[HSE06] 3C-SiC [F-43m], Cr on Si's site, 3C polytype, charge 0, spin 1, about Td symmetry, nucleus: Si with 4 C at 1.89 Å, 5.34 Å from the atom with the most spin, mean of 12 alike (remark: the isotropic part lacks core polarization): isotropic ²⁹Si hyperfine coupling a = -0.42 MHz, axial ²⁹Si hyperfine coupling b (A∥ = a + 2b) = -0.09 MHz
[DD-PBE0 on HSE06 geometries] silicon-I, S-S pair (S_Si–S_Si), charge +1, spin 1/2, about D3d symmetry, nucleus: Si with 4 Si at 2.35 to 2.37 Å, 5.91 Å from the atom with the most spin, mean of 12 alike (remark: probably depends on the cell's size; sensitive to the k-mesh; the isotropic part lacks core polarization): isotropic ²⁹Si hyperfine coupling a = -10.5 MHz, axial ²⁹Si hyperfine coupling b (A∥ = a + 2b) = -0.36 MHz
[HSE06] hafnon (hafnium orthosilicate), Ti-La pair (Ti_Hf–La_Hf), charge +1, spin 1, about C1 symmetry, nucleus: Si with 4 O at 1.60 to 1.64 Å, 1.64 Å from the atom with the most spin (remark: the isotropic part lacks core polarization): isotropic ²⁹Si hyperfine coupling a = 13.4 MHz, axial ²⁹Si hyperfine coupling b (A∥ = a + 2b) = -0.57 MHz
[DD-PBE0 on HSE06 geometries] zinc-blende SiGe, vanadium interstitial, an ordered alloy, charge 0, spin 1/2, about C3v symmetry, nucleus: Si with 4 Ge at 2.40 Å, 9.93 Å from the atom with the most spin, mean of 3 alike (remark: the ground state is unsure; the isotropic part lacks core polarization): isotropic ²⁹Si hyperfine coupling a = 4.25 MHz, axial ²⁹Si hyperfine coupling b (A∥ = a + 2b) = -0.23 MHz
[HSE06] beta-Si3N4 [P63/m], interstitial Rh, charge 0, spin 1/2, about C1 symmetry, nucleus: Si with 4 N at 1.74 to 1.76 Å, 2.52 Å from the atom with the most spin (remark: the isotropic part lacks core polarization): isotropic ²⁹Si hyperfine coupling a = 5.37 MHz, axial ²⁹Si hyperfine coupling b (A∥ = a + 2b) = 0.30 MHz
[HSE06] α-aluminum oxide, Si-La pair (Si_Al–La_Al), charge 0, spin 1/2, about C1 symmetry, nucleus: Si with 3 O at 1.69 to 1.72 Å, part of the defect and with the most spin (remark: this charge is never the stable one; the isotropic part lacks core polarization): isotropic ²⁹Si hyperfine coupling a = -2142 MHz, axial ²⁹Si hyperfine coupling b (A∥ = a + 2b) = -50.2 MHz
[r2SCAN on HSE06 geometries] alpha-quartz silicon dioxide [P3_221], Li-N pair (Li_i–N_O), charge -1, spin 1/2, about C1 symmetry, nucleus: Si with 4 O at 1.66 to 1.74 Å, with the most spin (remark: this charge is never the stable one; the isotropic part lacks core polarization): isotropic ²⁹Si hyperfine coupling a = -953 MHz, axial ²⁹Si hyperfine coupling b (A∥ = a + 2b) = -37.9 MHz
[PBEsol on HSE06 geometries] argutite (germania), Si-N pair (Si_Ge–N_O), charge 0, spin 1/2, about C2v symmetry, nucleus: Si with 5 O at 1.80 to 1.81 Å and 1 N at 1.89 Å, part of the defect, 1.89 Å from the atom with the most spin (remark: the isotropic part lacks core polarization): isotropic ²⁹Si hyperfine coupling a = 25.1 MHz, axial ²⁹Si hyperfine coupling b (A∥ = a + 2b) = 0.01 MHz
[DD-PBE0 on HSE06 geometries] HZO [Pc], Si-N pair (Si_Hf–N_O), polar orthorhombic phase, Hf and Zr in alternate (001) planes, charge +2, spin 1/2, on the O site with 2 Hf and 2 Zr at a mean 2.19 Å, about C1 symmetry, nucleus: Si with 3 O at 1.64 to 1.66 Å and 1 N at 1.81 Å, part of the defect, 1.81 Å from the atom with the most spin (remark: the isotropic part lacks core polarization): isotropic ²⁹Si hyperfine coupling a = 25.7 MHz, axial ²⁹Si hyperfine coupling b (A∥ = a + 2b) = 0.69 MHz
[HSE06] disilicon dinitride oxide [Cmc2_1], P-Al pair (P_Si–Al_Si), charge +1, spin 1/2, about C1 symmetry, nucleus: Si with 1 O at 1.61 Å and 3 N at 1.70 to 1.77 Å, 1.77 Å from the atom with the most spin (remark: the isotropic part lacks core polarization): isotropic ²⁹Si hyperfine coupling a = 25.8 MHz, axial ²⁹Si hyperfine coupling b (A∥ = a + 2b) = -0.21 MHz